Simulation summary

1. Al1 Ga1 In1 N3 (P3m1), (0001) plane strained biaxially by -1.5%: PBE strain component in the direction normal to (0001) 0.689 %
2. gamma-lithium phosphate, (001) plane strained biaxially by -1%: MACE-MPA-0 (machine-learned potential) strain energy Es 0.972 meV per atom, average in-plane normal stress (+ tensile, − compressive) -1.531 GPa
3. Mg3Ga2O5Cl2 (I4/mmm): PBE+D3(BJ) volumetric mass density 3.764 g/cc, ⟨dNN⟩ 2.140 Å, a 3.719 Å, unit-cell parameter c 23.17 Å, average Mg-site bond length (first coordination sphere) 2.555 Å
4. Y2Bi2NCl (P3m1): r2SCAN+D3(BJ) theoretical E_gap 0.00 eV
5. yttrium orthoaluminate (Pm-3m), fixed LaAlO3 cell: MACE-MPA-0 (machine-learned potential) longitudinal sound speed in the polycrystalline material 7.545 km s⁻¹, transverse wave speed cT in a polycrystalline solid 4.624 km s⁻¹, ΘD (elastic) 681.2 K [experiment: unstrained YAlO3 (perovskite structure, Pnma): longitudinal speed of sound = 8.12 km/s (polycrystal), transverse speed of sound = 4.57 km/s (polycrystal)]
6. Pt3 Se4 Te2, 2D form, in-plane εxx = εyy = +1%: PET-OMat-S (machine-learned potential) strain energy Es 2.057 meV per atom, mean normal membrane stress (tension positive) 2.224 N/m
7. GaB3P4 (P-43m): PBE+SOC CBM effective mass 0.25 m_e
8. Ruddlesden-Popper Sr2ZrO4 (I4/mmm): RPBE average volume per atom 16.2 Å³/atom